First-principles data

ZnLa2O4 in I4/mmm by GGA-PBEsol => orientationally averaged effective hole mass (harmonic average) 0.673 m0
Hf2O8SiSn in Pmmm, No. 47 by r²SCAN => orientationally averaged effective hole mass (harmonic average) 2.155 m0